Simulation summary

We ran G₀W₀@HSE06 with spin-orbit coupling on HgAs₂ [P-3m1] and found that its inversion energy by G0W0 (negative if inverted) is 1.83 eV and its margin of the class by G0W0 is 1.83 eV.

We ran G₀W₀@HSE06 with spin-orbit coupling on Bi2O3 [P-421c] and found that its inversion energy by G0W0 (negative if inverted) is 2.90 eV and its margin of the class by G0W0 is 2.90 eV.